Computed values

Ir(111)-(2×2)-O (fcc hollow, 1/4 ML), gain peak (mostly the umbrella of CH3 bonded to Pt; the higher in wavenumber of 2 such) in the infrared difference spectrum (after less before, reacting groups only, field normal to the surface, 20 cm-1 line width) of the step Pt(MeCp)Me3 → C9H15Pt* + H* (Pt(MeCp)Me3 dissociates at a C-H bond of the ring's methyl), cell area 1.0 nm² | r²SCAN+rVV10 (remark: such values missed their lab check in r2SCAN+rVV10; the product may have lower forms) | harm. freq. 1278 cm⁻¹